Cu in Fm-3m, cleavage through a sheet of Ca on Cu sites in the (100) plane, 3.92 Ca per nm² or 1 per 4 primitive cells of the plane, neutral cell, cut between atomic planes 1.79 Å apart / r2SCAN+rVV10 on r2SCAN geometries (remark: the same calculation in r2SCAN missed its lab check) / change in the relaxed work of separation per Ca atom (its segregation energy from the crystal to the new surface, negative if it embrittles) -2.81 eV / relative change in the relaxed work of separation (from the pure crystal's) -43.3 %